- AuAgCa₄N₂ (No. 38): r2SCAN meta-GGA mean Bader charge (Ca) 1.40 e, mean Bader charge (Ag) -0.67 e, mean Bader charge (Au) -0.97 e, mean Bader charge (N) -1.98 e
- MgAuZn2 (Pmmn): r2SCAN meta-GGA reflectance (450 nm) 73 %, reflectance (550 nm) 67 %, reflectance (633 nm) 64 %, reflectance (650 nm) 63 %